Computed values

According to RPBE ΔSCF on r2SCAN+rVV10 geometries, a surface W atom (bonded to 10 W, and to Si of the adsorbate; 0.1 Å above the adsorbate-free surface's top heavy atom) beside the adsorbed product of the step SiH2Cl2 → SiH2Cl* + Cl* on clean (110) surface of tungsten (0.88 nm⁻² coverage) (remark: its lab check passed, but had no case like this; the product may have lower forms) has a core-level W 4f7/2 binding energy (from the Fermi level, calibrated to one measured line) of 31.12 eV and a core-level W 4f7/2 binding-energy shift (relative to the substrate's own line) of -0.28 eV.